First-principles data

| Crystal | Symmetry | Method | Result |
|---|---|---|---|
| monoclinic Cs3Nd2BiSe6 | C2/m | r2SCAN+rVV10 shifted to the HSE06 gap | refractive index at 589 nm normal to the ab plane 2.53; index of refraction along b at a wavelength of 589 nm 2.73; refractive index along the a axis at 589 nm 2.73 |
| MgPd2Sn | P4/mmm | r2SCAN | imaginary part of the interband dielectric function at 0.5 eV 19; imaginary part of the interband dielectric function at 0.75 eV 11; imaginary part of the interband dielectric function at 1 eV 13; imaginary part of the interband dielectric function at 1.25 eV 12; imaginary part of the interband dielectric function at 1.5 eV 13; imaginary part of the interband dielectric function at 2 eV 6.1 |
| LaY2Bi2 | P4/mbm | r2SCAN+rVV10 | DOS at the Fermi level 0.38 per eV per atom |
| cubic Ra2AmIrO6 | Fm-3m | r2SCAN | net magnetization 0.4 μB/atom |